DFT results

## (111)-oriented copper with 9.1 × 10¹⁴ chlorine atoms/cm² added to its bare surface, recoil ejection of CuCl from the surface, CuCl kicked as a unit along the outward surface normal, shared ligands included, bound by 9 Cu-Cu, 2 Cu-Cl and 2 Cl-Cu bonds, Cu 1.60 Å below the topmost atom, 0.66 nm² supercell, T = 0 K, one 5.297 eV recoil trajectory
r2SCAN molecular dynamics results
CuCl restoring force (t = 150.13 fs): 0.91 eV/Å
CuCl restoring force (t = 181.39 fs): 0.94 eV/Å
CuCl restoring force (t = 221.58 fs): 0.69 eV/Å
CuCl restoring force (t = 270.7 fs): 0.33 eV/Å